Li<sub>2</sub>ZnBe<sub>3</sub>B<sub>2</sub>O<sub>8</sub> (P-4, no. 81); r²SCAN; in-plane strain for the best match to the Ge(001) substrate without symmetry breaking 2.1 %; lattice mismatch strain with Ge(001) for the best simple match that retains symmetry 2.1 %; misfit strain for the best simple lattice match to Ge(001) 2.1 %
ZnBe<sub>3</sub>O<sub>4</sub> (I-42m, no. 121); r²SCAN; in-plane strain for the best match to the Ge(001) substrate without symmetry breaking 0.3 %; smallest commensurate supercell area on Ge(001) with at most 2% strain 16 Å²; lattice mismatch strain with Ge(001) for the best simple match that retains symmetry 0.3 %; misfit strain for the best simple lattice match to Ge(001) 0.3 %